## Sr2CdZnO2S2 [P3m1, No. 156]
r²SCAN results
rms displacement along one axis at 0 K (Sr): 0.042 Å
rms displacement along one axis at 0 K (Cd): 0.043 Å
rms displacement along one axis at 0 K (Zn): 0.048 Å
rms displacement along one axis at 0 K (O): 0.059 Å
rms displacement along one axis at 0 K (S): 0.053 Å

## HfSiS [P4/nmm, No. 129]
r²SCAN results
rms displacement along one axis at 0 K (Hf): 0.028 Å
rms displacement along one axis at 0 K (Si): 0.045 Å
rms displacement along one axis at 0 K (S): 0.044 Å

## NaYSiO4 [Pnma, No. 62]
r²SCAN results
rms displacement along one axis at 0 K (Na): 0.063 Å
rms displacement along one axis at 0 K (Y): 0.035 Å
rms displacement along one axis at 0 K (Si): 0.041 Å
rms displacement along one axis at 0 K (O): 0.057 Å

## calcium ferrite-type CaAl2O4 [Pnma, No. 62]
r²SCAN results
rms displacement along one axis at 0 K (Ca): 0.041 Å
rms displacement along one axis at 0 K (Al): 0.042 Å
rms displacement along one axis at 0 K (O): 0.049 Å

## CaPdIn [Pnma]
r²SCAN results
rms displacement along one axis at 0 K (Ca): 0.055 Å
rms displacement along one axis at 0 K (Pd): 0.043 Å
rms displacement along one axis at 0 K (In): 0.040 Å

## CrPSe3S [C2/m, No. 12]
r²SCAN+rVV10 results
rms displacement along one axis at 0 K (Cr): 0.044 Å
rms displacement along one axis at 0 K (P): 0.047 Å
rms displacement along one axis at 0 K (Se): 0.045 Å
rms displacement along one axis at 0 K (S): 0.051 Å

## alpha-V3S
r²SCAN results
rms displacement along one axis at 0 K (V): 0.040 Å
rms displacement along one axis at 0 K (S): 0.045 Å

## AgCuCdSiSe4 [I-4]
r²SCAN results
rms displacement along one axis at 0 K (Ag): 0.055 Å
rms displacement along one axis at 0 K (Cu): 0.056 Å
rms displacement along one axis at 0 K (Cd): 0.048 Å
rms displacement along one axis at 0 K (Si): 0.049 Å
rms displacement along one axis at 0 K (Se): 0.045 Å

## Ca2MgMnSe4 [P2/m, No. 10]
r²SCAN results
rms displacement along one axis at 0 K (Ca): 0.052 Å
rms displacement along one axis at 0 K (Mg): 0.064 Å
rms displacement along one axis at 0 K (Mn): 0.054 Å
rms displacement along one axis at 0 K (Se): 0.043 Å

## CaGeO3 [I41/a, No. 88]
r²SCAN results
rms displacement along one axis at 0 K (Ca): 0.046 Å
rms displacement along one axis at 0 K (Ge): 0.034 Å
rms displacement along one axis at 0 K (O): 0.054 Å

## Na3TiCl6 [P21/c, No. 14]
r²SCAN+U results
rms displacement along one axis at 0 K (Na): 0.083 Å
rms displacement along one axis at 0 K (Ti): 0.049 Å
rms displacement along one axis at 0 K (Cl): 0.065 Å

## HfGeSe [P4/nmm, No. 129]
r²SCAN results
rms displacement along one axis at 0 K (Hf): 0.029 Å
rms displacement along one axis at 0 K (Ge): 0.037 Å
rms displacement along one axis at 0 K (Se): 0.037 Å

## AuPClF3 [Pnma, No. 62]
r²SCAN+rVV10 results
rms displacement along one axis at 0 K (Au): 0.044 Å
rms displacement along one axis at 0 K (P): 0.053 Å
rms displacement along one axis at 0 K (Cl): 0.067 Å
rms displacement along one axis at 0 K (F): 0.075 Å

## CoGaTeO6 [P42nm, No. 102]
r²SCAN+U results
rms displacement along one axis at 0 K (Co): 0.032 Å
rms displacement along one axis at 0 K (Ga): 0.034 Å
rms displacement along one axis at 0 K (Te): 0.026 Å
rms displacement along one axis at 0 K (O): 0.051 Å

## LiCo(SO4)F [P-1]
r²SCAN+U results
rms displacement along one axis at 0 K (Li): 0.090 Å
rms displacement along one axis at 0 K (Co): 0.043 Å
rms displacement along one axis at 0 K (S): 0.042 Å
rms displacement along one axis at 0 K (O): 0.061 Å
rms displacement along one axis at 0 K (F): 0.061 Å

## Cu2Al3 [P-3m1, No. 164]
r²SCAN results
rms displacement along one axis at 0 K (Cu): 0.044 Å
rms displacement along one axis at 0 K (Al): 0.053 Å

## La2MgPdO6 [R-3, No. 148]
r²SCAN results
rms displacement along one axis at 0 K (La): 0.035 Å
rms displacement along one axis at 0 K (Mg): 0.047 Å
rms displacement along one axis at 0 K (Pd): 0.028 Å
rms displacement along one axis at 0 K (O): 0.060 Å

## BaLu2O4 [Pnma, No. 62]
r²SCAN results
rms displacement along one axis at 0 K (Ba): 0.034 Å
rms displacement along one axis at 0 K (Lu): 0.029 Å
rms displacement along one axis at 0 K (O): 0.056 Å

## AgNiGaF6 [P-31c, No. 163]
r²SCAN+U results
rms displacement along one axis at 0 K (Ag): 0.047 Å
rms displacement along one axis at 0 K (Ni): 0.044 Å
rms displacement along one axis at 0 K (Ga): 0.041 Å
rms displacement along one axis at 0 K (F): 0.065 Å

## MgCdZn2Se4 [I-42m, No. 121]
r²SCAN+rVV10 results
rms displacement along one axis at 0 K (Mg): 0.060 Å
rms displacement along one axis at 0 K (Cd): 0.046 Å
rms displacement along one axis at 0 K (Zn): 0.050 Å
rms displacement along one axis at 0 K (Se): 0.044 Å

## YAgSeS [P21]
r²SCAN results
rms displacement along one axis at 0 K (Ag): 0.052 Å
rms displacement along one axis at 0 K (Y): 0.042 Å
rms displacement along one axis at 0 K (Se): 0.043 Å
rms displacement along one axis at 0 K (S): 0.053 Å

## CsCa(CO3)F [P-62m, No. 189]
r²SCAN results
rms displacement along one axis at 0 K (Cs): 0.043 Å
rms displacement along one axis at 0 K (Ca): 0.048 Å
rms displacement along one axis at 0 K (C): 0.054 Å
rms displacement along one axis at 0 K (O): 0.067 Å
rms displacement along one axis at 0 K (F): 0.073 Å

## TaPt3 [Pmmn, No. 59]
r²SCAN results
rms displacement along one axis at 0 K (Ta): 0.028 Å
rms displacement along one axis at 0 K (Pt): 0.028 Å

## Cs5Nb2S4Cl9 [Immm, No. 71]
r²SCAN+rVV10 results
rms displacement along one axis at 0 K (Cs): 0.050 Å
rms displacement along one axis at 0 K (Nb): 0.039 Å
rms displacement along one axis at 0 K (S): 0.056 Å
rms displacement along one axis at 0 K (Cl): 0.062 Å